1. InBr₃ (indium bromide) (space group R3̄), lithium interstitial defect (Liᵢ), defect formation energy minimized over growth conditions: r²SCAN+rVV10 with HSE06 band edges (remark: further charges may be stable) defect formation energy of the +1 charge state for E_F at the valence band edge -2.50 eV, defect formation energy of the -1 charge state for E_F at the valence band edge 4.36 eV
2. CrB-type VB (space group Cmcm), dilute O solute on B's site: r2SCAN meta-GGA dissolution energy at saturation 3.23 eV, solute misfit volume 2.7 Å³ per solute atom